First-principles data

- clean (100)-oriented TiC surface, reaction Hf(NEtMe)4 → C12H31HfN4* + H* (by C-H scission; Hf(NEtMe)4 = tetrakis(ethylmethylamido)hafnium), 1.21 nm² supercell: optB88-vdW//r2SCAN+rVV10 (remark: not checked against measurements) ΔE_r for forming the adsorbed products from the non-interacting reactants -1.99 eV
- a-HfO₂ (6.7 OH/nm²), reaction Hf(NEtMe)4 → HfC12H32N4(H)* (in which the surface's O-H bond parts, with what it took from the surface in brackets; Hf(NEtMe)4 = tetrakis(ethylmethylamido)hafnium) at a full inhibitor layer of ethanol (bound by EtOH + OH* → C2H5O* + H2O; 5.9 per nm²), less one molecule per cell,, 1.19 nm² supercell: optB88-vdW//r2SCAN+rVV10 (remark: not checked against measurements; a product has no bond to the surface, and might desorb; one patch of a glass that a learned potential made) ΔE_r for forming the adsorbed products from the non-interacting reactants -0.82 eV
- amorphous MoO₃ with 4.1 OH/nm² (model of the native oxide on Mo), reaction Ru(tmm)(CO)3 → Ru(tmm)(CO)2* + CO (Ru(tmm)(CO)3 = tricarbonyl(trimethylenemethane)ruthenium) at a full inhibitor layer of bis(dimethylamino)dimethylsilane (bound by SiMe2(NMe2)2 + H* → SiC4H12N* + C2H7N; 2.0 per nm²), 1.46 nm² supercell: optB88-vdW//r2SCAN+rVV10 (remark: not checked against measurements; one patch of a glass that a learned potential made) ΔE_r for forming the adsorbed products from the non-interacting reactants 0.79 eV, reaction energy from the separated reactants to the separated products 0.93 eV
- TiN(111) capped by 1 ML O in the next-layer N positions, with one in three O bearing H, reaction CoCp(CO)2 → Co(C5H5)(CO)* + CO (CoCp(CO)2 = dicarbonyl(cyclopentadienyl)cobalt), 0.93 nm² supercell: rev-vdW-DF2//r2SCAN+rVV10 (remark: not checked against measurements; a structure isn't fully relaxed) ΔE_r for forming the adsorbed products from the non-interacting reactants 0.97 eV, gaseous product desorption energy 0.23 eV
- wurtzite-type CoO(0001) surface with a bridging OH coverage of 5.7 nm⁻² (model of the native oxide of Co), reaction O-[C3H9Si]* + HfCl4 → O-HfCl3* + [C3H9Si]Cl at a full inhibitor layer of (dimethylamino)trimethylsilane (bound by SiMe3(NMe2) + H* → SiC3H9* + C2H7N; 2.8 per nm²), 1.40 nm² supercell: optB88-vdW//r2SCAN+rVV10 (remark: not checked against measurements; other bonds change too; this method nearly closes the oxide's gap) reaction energy from the separated reactants to the separated products -1.29 eV
- β-Si3N4(0001) with 6.0 OH and 6.0 NH per nm², carrying the product of Mo(cht)(CO)3 → Mo(cht)(CO)2* + CO, reaction Mo(cht)(CO)2* + H2 → Mo(cht)(CO)(H2)* + CO, 1.50 nm² supercell: r2SCAN+rVV10 (remark: not checked against measurements; the precursor's own reaction is doubtful; the slab has a lower form) ΔE_r for forming the adsorbed products from the non-interacting reactants 1.38 eV, reaction energy from the separated reactants to the separated products 1.48 eV, gaseous product desorption energy 0.11 eV
- Mo(110) with a (2×1) array of threefold-coordinated O adatoms at a coverage of 0.5 ML, reaction Ru(EtCp)2 → C14H17Ru* + H* (by C-H scission, on the surface's metal atoms; Ru(EtCp)2 = bis(ethylcyclopentadienyl)ruthenium) at a full inhibitor layer of butanethiol (bound by BuSH → C4H9S* + ½ H2; 5.0 per nm²), less one molecule per cell,, 1.82 nm² supercell: rev-vdW-DF2//r2SCAN+rVV10 (remark: not checked against measurements; the reference layer relaxed to a lower form) ΔE_r for forming the adsorbed products from the non-interacting reactants 1.70 eV
- a-Al₂O₃ (7.2 OH/nm²), reaction O-H* + Ru(acac)2(CO)2 → O-Ru(acac)(CO)2* + Hacac (Ru(acac)2(CO)2 = bis(acetylacetonato)dicarbonylruthenium), 2.22 nm² supercell: ωB97M-V//r2SCAN+rVV10 (remark: not checked against measurements; one patch of a glass that a learned potential made; the slab has a lower form) ΔE_r for forming the adsorbed products from the non-interacting reactants -0.63 eV, reaction energy from the separated reactants to the separated products 1.02 eV, gaseous product desorption energy 1.65 eV
- Si(100)-(2×1):H with one H per dimer atom, reaction Si-H* + SnCl4 → Si-SnCl3* + HCl, 1.18 nm² supercell: ωB97M-V//r2SCAN+rVV10 (remark: not checked against measurements) ΔE_r for forming the adsorbed products from the non-interacting reactants -0.65 eV, gaseous product desorption energy 0.27 eV
- bare c-TaN(100) (distorted), reaction [C2H5O]* + HfCl4 → Cl* + [C2H5O]HfCl3 at a full inhibitor layer of ethanol (bound by EtOH → C2H5O* + ½ H2; 7.8 per nm²), less one molecule per cell,, 1.54 nm² supercell: r2SCAN+rVV10 (remark: not checked against measurements; in the adsorbed product the ligand only bridges to the surface; its electronic state is in doubt; the ideal slab's distortion is peculiar to this cell) ΔE_r for forming the adsorbed products from the non-interacting reactants 1.27 eV
- OH-passivated 4H-SiC(0001) (one Si–OH bond per topmost Si), reaction O-H* + Ru(PhEt)(Et-chd) → O-Ru(Et-chd)(PhEt·H)* (Ru(PhEt)(Et-chd) = (1-ethyl-1,4-cyclohexadiene)(ethylbenzene)ruthenium), 0.98 nm² supercell: r2SCAN+rVV10 (remark: not checked against measurements; on the hexagonally stacked one of this polytype's two terraces) ΔE_r for forming the adsorbed products from the non-interacting reactants 0.67 eV
- bare Cu(111) slab, reaction RuO4 → RuO3* + O* at a full inhibitor layer of octylphosphonic acid (bound by OctPO3H2 → PC8H18O3* + ½ H2; 5.4 per nm²), 1.48 nm² supercell: optB88-vdW//r2SCAN+rVV10 (remark: not checked against measurements; the inhibitors move aside, over an unknown barrier) ΔE_r for forming the adsorbed products from the non-interacting reactants 0.99 eV
- a-SiO₂ (4.1 OH/nm²), reaction C2F3O2* + H2O → CF3COOH + OH* at a full inhibitor layer of CF3COOH (bound by CF3COOH + OH* → C2O2F3* + H2O; 3.4 per nm²), 1.45 nm² supercell: r2SCAN+rVV10 (remark: this method missed its lab check on layers' densities and losses; one patch of a glass that a learned potential made; the slab has a lower form) ΔE_r for forming the adsorbed products from the non-interacting reactants -0.44 eV, reaction energy from the separated reactants to the separated products 0.40 eV, energy of the separated products relative to the separated reactants, with surface annealing 0.01 eV, gaseous product desorption energy 0.84 eV
- bare W(110), reaction C4H10N* + H2 → BuNH2 + H* at a full inhibitor layer of butylamine (bound by BuNH2 → C4H10N* + ½ H2; 6.1 per nm²), 1.48 nm² cell: r2SCAN+rVV10 (remark: this method missed its lab check on layers' densities and losses) ΔE_r for forming the adsorbed products from the non-interacting reactants 0.17 eV, reaction energy from the separated reactants to the separated products 0.48 eV, gaseous product desorption energy 0.30 eV
- bare NiAl(110), reaction Hf(MeCp)2Me(OMe) → Hf(MeCp)2(OMe)* + Me* (Hf(MeCp)2Me(OMe) = methoxo(methyl)bis(methylcyclopentadienyl)hafnium), 0.92 nm² cell: r2SCAN+rVV10 (remark: not checked against measurements) ΔE, separated reactants → adsorbed products, annealed surface -0.87 eV
- clean TiSi₂(001) with the C54 structure, reaction C2H5O* + H2O → EtOH + OH* at a full inhibitor layer of ethanol (bound by EtOH → C2H5O* + H*; 5.1 per nm²), 1.57 nm² supercell: optB88-vdW//r2SCAN+rVV10 (remark: r2SCAN+rVV10 missed its lab check on layers' densities and losses; other bonds change too; the reference surface relaxed to a lower form; the slab has a lower form; the surface rearranged as it relaxed) ΔE_r for forming the adsorbed products from the non-interacting reactants -0.41 eV, reaction energy from the separated reactants to the separated products 0.65 eV, gaseous product desorption energy 1.06 eV